Computed values

r²SCAN on r²SCAN+rVV10 geometries predicts that one CO molecule in a-SiCN:H with 39 at.% H (modeled as Si$_{36}$N$_{22}$C$_{28}$H$_{54}$) (one amorphous cell, at the diffusion path's bottleneck, nearest atom 2 Å from its center in the gas-free matrix, minimum penetrant–matrix distance C–H 2.14 Å) (remark: not checked against measurements; the glass is a bond-switching model; for the intact gas, which may also react with the glass) has a permeation activation energy E$_P$ (maximum along the most favorable pathway through the glass, measured from the free gas) of 0.57 eV and an overall diffusion barrier along the optimal minimum-energy path (MEP) through the glass, referenced to the lowest-energy site of 0.54 eV.

r²SCAN on r²SCAN+rVV10 geometries gives one Xe atom in SiO$_2$ in a low-density amorphous state (at one supercell's bottleneck, ringed by 8 Si and 8 O atoms and centred 2.7 Å from the nearest atom of the empty host, with a closest Xe–O contact of 3.03 Å) (remark: not checked against measurements; the glass is a bond-switching model) a permeation activation energy E$_P$ (maximum along the most favorable pathway through the glass, measured from the free gas) of 0.73 eV and an overall diffusion barrier along the optimal minimum-energy path (MEP) through the glass, referenced to the lowest-energy site of 0.84 eV.

r²SCAN+rVV10 gives one N2 molecule in HfO$_2$ in non-crystalline form (at one supercell's bottleneck, ringed by 5 Hf and 5 O atoms and centred 1.69 Å from the nearest atom of the empty host, with a closest N–O contact of 2.11 Å) (remark: not checked against measurements; a learned potential made the glass; bonds of the glass change; for the intact gas, which may also react with the glass; a lower path may be missing) a permeation activation energy E$_P$ (maximum along the most favorable pathway through the glass, measured from the free gas) of 4.73 eV, an overall diffusion barrier along the optimal minimum-energy path (MEP) through the glass, referenced to the lowest-energy site of 2.87 eV and a ZPE correction to the activation energy of permeation of 0.08 eV.

rev-vdW-DF2 on r²SCAN+rVV10 geometries gives one Kr atom in hydrogenated amorphous carbon (a-C:H) with 36% H (modelled as C96H54) (remark: not checked against measurements; the glass is a bond-switching model) an activation energy for permeation, from the gas phase to the top of the easiest path through the glass (median of 5 cells) of 2.93 eV and a median E$_a$ for diffusion (highest transition state on the easiest route through the glass vs. the most stable site, n = 5 cells) of 2.79 eV.

rev-vdW-DF2 on r²SCAN+rVV10 geometries gives one HCl molecule in fluorosilicate glass (SiOF) with 7% F (modelled as Si36F8O68) (at one cell's bottleneck, centred 2.53 Å from the nearest atom of the undisturbed glass, closest contact H to F 1.75 Å) (remark: not checked against measurements; the glass is a bond-switching model) a permeation activation energy E$_P$ (maximum along the most favorable pathway through the glass, measured from the free gas) of 0.43 eV and an overall diffusion barrier along the optimal minimum-energy path (MEP) through the glass, referenced to the lowest-energy site of 0.76 eV.

r²SCAN+rVV10 gives one H2O molecule in Al$_2$SiO$_5$ in non-crystalline form (single-cell bottleneck in a ring containing 6 aluminum, 3 silicon and 9 oxygen atoms, center-to-nearest-atom distance 1.45 Å in the pristine glass, closest approach 1.65 Å between H and O) (remark: not checked against measurements; a learned potential made the glass; bonds of the glass change; for the intact gas, which may also react with the glass; one of the path's saddles is unconfirmed, so the barrier may be too low; a lower path may be missing) a permeation activation energy E$_P$ (maximum along the most favorable pathway through the glass, measured from the free gas) of 0.81 eV, an overall diffusion barrier along the optimal minimum-energy path (MEP) through the glass, referenced to the lowest-energy site of 2.07 eV and a ZPE correction to the activation energy of permeation of 0.12 eV.

PBE0-D3(BJ) on r²SCAN+rVV10 geometries predicts that one Xe atom in hydrogenated amorphous silicon nitride (SiN:H) with 20% H (modelled as Si44N62H26) (at one cell's bottleneck, in a ring of 7 Si and 7 N atoms, centred 1.38 Å from the nearest atom of the undisturbed glass, closest contact Xe to H 2.28 Å) (remark: not checked against measurements; the glass is a bond-switching model; bonds of the glass change) has a permeation activation energy E$_P$ (maximum along the most favorable pathway through the glass, measured from the free gas) of 5.83 eV.

rev-vdW-DF2 on r²SCAN+rVV10 geometries gives one H2 molecule in PSG with a 1:8 P:Si atomic ratio (modeled as Si$_{32}$P$_4$O$_{74}$) (single-cell bottleneck in a ring containing 9 silicon, 1 phosphorus and 10 oxygen atoms, center-to-nearest-atom distance 2.29 Å in the pristine glass, closest approach 2.24 Å between H and O) (remark: not checked against measurements; the glass is a bond-switching model) a permeation activation energy E$_P$ (maximum along the most favorable pathway through the glass, measured from the free gas) of 0.33 eV and an overall diffusion barrier along the optimal minimum-energy path (MEP) through the glass, referenced to the lowest-energy site of 0.50 eV.

rev-vdW-DF2 on r²SCAN+rVV10 geometries gives one CO2 molecule in a-SiOCN (11 at.% H, Si$_{40}$O$_{40}$N$_{18}$C$_{10}$H$_{14}$ supercell) (remark: not checked against measurements; the glass is a bond-switching model; for the intact gas, which may also react with the glass) an activation energy for permeation, from the gas phase to the top of the easiest path through the glass (median of 5 cells) of 0.76 eV and a median E$_a$ for diffusion (highest transition state on the easiest route through the glass vs. the most stable site, n = 5 cells) of 1.26 eV.

r²SCAN on r²SCAN+rVV10 geometries predicts that one NO molecule in hydrogenated amorphous SiC with 42 atomic percent hydrogen (simulated as Si$_{40}$C$_{44}$H$_{60}$) (in one cell's bottleneck window, ringed by 9 silicon and 9 carbon atoms, centered 1.84 Å from the nearest atom of the unperturbed matrix, closest approach 1.84 Å between nitrogen and hydrogen) (remark: not checked against measurements; the glass is a bond-switching model; the search can miss sites where the gas takes an electron or reacts; for the intact gas, which may also react with the glass) has a permeation activation energy E$_P$ (maximum along the most favorable pathway through the glass, measured from the free gas) of 1.59 eV and an overall diffusion barrier along the optimal minimum-energy path (MEP) through the glass, referenced to the lowest-energy site of 1.72 eV.

PBE0-D3(BJ) on r²SCAN+rVV10 geometries gives one H2O molecule in methylated silica glass (SiCOH) with three Si atoms for every two methyl groups (simulation cell Si$_{27}$C$_{18}$O$_{45}$H$_{54}$) (single-cell bottleneck, center-to-nearest-atom distance 2 Å in the pristine glass, closest gas–glass approach 2.08 Å between H and H) (remark: not checked against measurements; the glass is a bond-switching model; a lower path may be missing) a permeation activation energy E$_P$ (maximum along the most favorable pathway through the glass, measured from the free gas) of -0.05 eV and an overall diffusion barrier along the optimal minimum-energy path (MEP) through the glass, referenced to the lowest-energy site of 0.49 eV.

PBE0-D3(BJ) on r²SCAN+rVV10 geometries predicts that one CO molecule in borophosphosilicate glass with three B and two P to 14 Si (modelled as Si28B6P4O75) (at one cell's bottleneck, in a ring of 5 Si, 1 B, 1 P and 7 O atoms, centred 2.03 Å from the nearest atom of the undisturbed glass, closest contact C to O 2.41 Å) (remark: not checked against measurements; the glass is a bond-switching model) has a permeation activation energy E$_P$ (maximum along the most favorable pathway through the glass, measured from the free gas) of 0.80 eV and an overall diffusion barrier along the optimal minimum-energy path (MEP) through the glass, referenced to the lowest-energy site of 1.03 eV.

rev-vdW-DF2 on r²SCAN+rVV10 geometries gives one Kr atom in a-SiCN:H with 21 at.% H (modeled as Si$_{46}$N$_{32}$C$_{26}$H$_{28}$) (remark: not checked against measurements; the glass is a bond-switching model) an activation energy for permeation, from the gas phase to the top of the easiest path through the glass (median of 5 cells) of 3.56 eV.

r²SCAN+rVV10 predicts that one N2 molecule in a-SiBCN (8 at.% H, Si$_{28}$B$_{24}$N$_{54}$C$_8$H$_{10}$ supercell) (bottleneck in one amorphous cell, ringed by 8 Si, 3 B and 11 N atoms, centred 1.91 Å from the closest atom of the unperturbed matrix, shortest contact d(N–H) = 2.21 Å) (remark: not checked against measurements; the glass is a bond-switching model; for the intact gas, which may also react with the glass) has a permeation activation energy E$_P$ (maximum along the most favorable pathway through the glass, measured from the free gas) of 1.18 eV and a ZPE correction to the activation energy of permeation of 0.06 eV.

PBE0-D3(BJ) on r²SCAN+rVV10 geometries gives one N2 molecule in Si$_2$N$_2$O in non-crystalline form (at one cell's bottleneck, in a ring of 6 Si, 5 N and 1 O atoms, centred 1.83 Å from the nearest atom of the undisturbed glass, closest contact N to N 2.33 Å) (remark: not checked against measurements; a learned potential made the glass; for the intact gas, which may also react with the glass) a permeation activation energy E$_P$ (maximum along the most favorable pathway through the glass, measured from the free gas) of 3.82 eV and an overall diffusion barrier along the optimal minimum-energy path (MEP) through the glass, referenced to the lowest-energy site of 3.08 eV.

r²SCAN on r²SCAN+rVV10 geometries predicts that one H2 molecule in amorphous sp²-bonded BN (at one cell's bottleneck, in a ring of 9 B and 9 N atoms, centred 2.15 Å from the nearest atom of the undisturbed glass, closest contact H to N 1.96 Å) (remark: not checked against measurements; the glass is a bond-switching model; for the intact gas, which may also react with the glass) has a permeation activation energy E$_P$ (maximum along the most favorable pathway through the glass, measured from the free gas) of 0.56 eV and an overall diffusion barrier along the optimal minimum-energy path (MEP) through the glass, referenced to the lowest-energy site of 0.61 eV.

r²SCAN on r²SCAN+rVV10 geometries predicts that one H2 molecule in amorphous SiO_x network with stoichiometry x = 1.75 (represented by Si$_{40}$O$_{70}$) (at one supercell's bottleneck, ringed by 7 Si and 6 O atoms and centred 2.45 Å from the nearest atom of the empty host, with a closest H–O contact of 2.58 Å) (remark: not checked against measurements; the glass is a bond-switching model) has a permeation activation energy E$_P$ (maximum along the most favorable pathway through the glass, measured from the free gas) of 0.19 eV and an overall diffusion barrier along the optimal minimum-energy path (MEP) through the glass, referenced to the lowest-energy site of 0.23 eV.

rev-vdW-DF2 on r²SCAN+rVV10 geometries gives one H2 molecule in organosilicate glass (SiCOH) with CH3/Si = 1 (Si$_{22}$C$_{22}$O$_{33}$H$_{66}$ model) (single-cell bottleneck, center-to-nearest-atom distance 2.02 Å in the pristine glass, closest gas–glass approach 2.34 Å between H and H) (remark: not checked against measurements; the glass is a bond-switching model) a permeation activation energy E$_P$ (maximum along the most favorable pathway through the glass, measured from the free gas) of 0.08 eV and an overall diffusion barrier along the optimal minimum-energy path (MEP) through the glass, referenced to the lowest-energy site of 0.22 eV.

PBE0-D3(BJ) on r²SCAN+rVV10 geometries predicts that one CO2 molecule in organosilicate glass (SiCOH) with CH2 as a quarter of its bridges (modelled as Si32C16O48H32) (at one cell's bottleneck, in a ring of 9 Si, 1 C and 8 O atoms, centred 2.24 Å from the nearest atom of the undisturbed glass, closest contact O to H 2.08 Å) (remark: not checked against measurements; the glass is a bond-switching model; a lower path may be missing) has a permeation activation energy E$_P$ (maximum along the most favorable pathway through the glass, measured from the free gas) of 0.95 eV and an overall diffusion barrier along the optimal minimum-energy path (MEP) through the glass, referenced to the lowest-energy site of 1.36 eV.

r²SCAN+rVV10 gives one Kr atom in amorphous organosilicate dielectric (SiCOH) averaging 0.33 methyl groups per silicon atom (simulated as Si$_{30}$C$_{10}$O$_{55}$H$_{30}$) (one amorphous cell, at the diffusion path's bottleneck, nearest atom 1.07 Å from its center in the gas-free matrix, minimum penetrant–matrix distance Kr–H 2.66 Å) (remark: not checked against measurements; the glass is a bond-switching model) a permeation activation energy E$_P$ (maximum along the most favorable pathway through the glass, measured from the free gas) of 0.51 eV, an overall diffusion barrier along the optimal minimum-energy path (MEP) through the glass, referenced to the lowest-energy site of 0.73 eV and a ZPE correction to the activation energy of permeation of 0.01 eV.

r²SCAN on r²SCAN+rVV10 geometries gives one Kr atom in ZrO$_2$ in non-crystalline form (at one supercell's bottleneck, ringed by 5 Zr and 5 O atoms and centred 1.79 Å from the nearest atom of the empty host, with a closest Kr–O contact of 2.52 Å) (remark: not checked against measurements; a learned potential made the glass; bonds of the glass change; a lower path may be missing) a permeation activation energy E$_P$ (maximum along the most favorable pathway through the glass, measured from the free gas) of 5.98 eV and an overall diffusion barrier along the optimal minimum-energy path (MEP) through the glass, referenced to the lowest-energy site of 3.80 eV.

r²SCAN+rVV10 gives one Xe atom in Si$_4$O$_5$N$_2$ in non-crystalline form (single-cell bottleneck in a ring containing 6 silicon, 1 nitrogen and 5 oxygen atoms, center-to-nearest-atom distance 1.95 Å in the pristine glass, closest approach 2.69 Å between Xe and O) (remark: not checked against measurements; a learned potential made the glass) a permeation activation energy E$_P$ (maximum along the most favorable pathway through the glass, measured from the free gas) of 4.58 eV, an overall diffusion barrier along the optimal minimum-energy path (MEP) through the glass, referenced to the lowest-energy site of 4.77 eV and a ZPE correction to the activation energy of permeation of 0.02 eV.

r²SCAN+rVV10 predicts that one H2 molecule in MgSiO$_3$ in non-crystalline form (diffusion bottleneck of a single cell, ring with 2 Mg, 2 Si and 4 O, center 1.8 Å from the nearest atom of the guest-free host, shortest contact d(H–Mg) = 1.86 Å) (remark: not checked against measurements; a learned potential made the glass; a lower path may be missing) has a permeation activation energy E$_P$ (maximum along the most favorable pathway through the glass, measured from the free gas) of 1.46 eV, an overall diffusion barrier along the optimal minimum-energy path (MEP) through the glass, referenced to the lowest-energy site of 1.60 eV and a ZPE correction to the activation energy of permeation of 0.21 eV.

PBE0-D3(BJ) on r²SCAN+rVV10 geometries gives one He atom in amorphous Al3O3N (at one cell's bottleneck, in a ring of 4 Al, 1 N and 3 O atoms, centred 0.97 Å from the nearest atom of the undisturbed glass, closest contact He to O 1.87 Å) (remark: not checked against measurements; a learned potential made the glass; bonds of the glass change) a permeation activation energy E$_P$ (maximum along the most favorable pathway through the glass, measured from the free gas) of 2.13 eV and an overall diffusion barrier along the optimal minimum-energy path (MEP) through the glass, referenced to the lowest-energy site of 1.81 eV.

rev-vdW-DF2 on r²SCAN+rVV10 geometries gives one He atom in HfSiO$_4$ in non-crystalline form (single-cell bottleneck in a ring containing 4 hafnium, 2 silicon and 6 oxygen atoms, center-to-nearest-atom distance 2 Å in the pristine glass, closest approach 2.29 Å between He and O) (remark: not checked against measurements; a learned potential made the glass) a permeation activation energy E$_P$ (maximum along the most favorable pathway through the glass, measured from the free gas) of 0.34 eV and an overall diffusion barrier along the optimal minimum-energy path (MEP) through the glass, referenced to the lowest-energy site of 0.40 eV.

r²SCAN on r²SCAN+rVV10 geometries gives one H2 molecule in Si$_3$N$_4$ in non-crystalline form (one amorphous cell, at the diffusion path's bottleneck, nearest atom 1.76 Å from its center in the gas-free matrix, minimum penetrant–matrix distance H–N 1.89 Å) (remark: not checked against measurements; a learned potential made the glass; for the intact gas, which may also react with the glass; the gas reacts beyond the saddle) a permeation activation energy E$_P$ (maximum along the most favorable pathway through the glass, measured from the free gas) of 2.85 eV and an overall diffusion barrier along the optimal minimum-energy path (MEP) through the glass, referenced to the lowest-energy site of 2.71 eV.

PBE0-D3(BJ) on r²SCAN+rVV10 geometries gives one Ar atom in Si$_{30}$B$_8$O$_{72}$ glass (a borosilicate with cation ratio B:Si = 4:15) (remark: not checked against measurements; the glass is a bond-switching model) an activation energy for permeation, from the gas phase to the top of the easiest path through the glass (median of 5 cells) of 0.99 eV and a median E$_a$ for diffusion (highest transition state on the easiest route through the glass vs. the most stable site, n = 5 cells) of 1.21 eV.

r²SCAN+rVV10 gives one CO2 molecule in H$_{12}$Si$_{108}$ model of a-Si:H with 10% H (bottleneck in one amorphous cell, ringed by 16 Si atoms, centred 1.52 Å from the closest atom of the unperturbed matrix, shortest contact d(C–H) = 1.97 Å) (remark: not checked against measurements; a learned potential made the glass; for the intact gas, which may also react with the glass) a permeation activation energy E$_P$ (maximum along the most favorable pathway through the glass, measured from the free gas) of 1.44 eV, an overall diffusion barrier along the optimal minimum-energy path (MEP) through the glass, referenced to the lowest-energy site of 1.35 eV and a ZPE correction to the activation energy of permeation of 0.03 eV.

rev-vdW-DF2 on r²SCAN+rVV10 geometries gives one He atom in AlN in non-crystalline form (at the migration bottleneck of one model cell, inside a ring containing 4 Al and 4 N, centre 1.69 Å from the nearest atom of the guest-free glass, minimum guest–host distance 1.80 Å (He–Al)) (remark: not checked against measurements; a learned potential made the glass; bonds of the glass change; counted from a lower form of the glass) a permeation activation energy E$_P$ (maximum along the most favorable pathway through the glass, measured from the free gas) of 2.47 eV and an overall diffusion barrier along the optimal minimum-energy path (MEP) through the glass, referenced to the lowest-energy site of 1.88 eV.